Compound & System & Functional & Remark & ¹¹⁵In quadrupolar coupling constant C_Q [MHz] \\
\hline
amorphous InGaZnO4 generated with a cooling rate of 270 K/ps & In atom (bonded to 5 O at 2.08 to 2.26 Å), defect-free quenched configuration #4 & HSE06 on r2SCAN geometries & such values missed their lab check, which had only other elements; a learned potential made the glass & -194 \\